First-principles data

According to r2SCAN, against HSE06's band edges, Zn in an interstitial position in CaMgTi₂O₆ in No. 146 has a donor transition level below the conduction band minimum of 0.97 eV and an energy separation between the deepest defect level and the nearest band edge of 1.16 eV.
According to r2SCAN+rVV10, CdSc₂O₄ in No. 227 has a magnetization M of 0.0 μB/atom.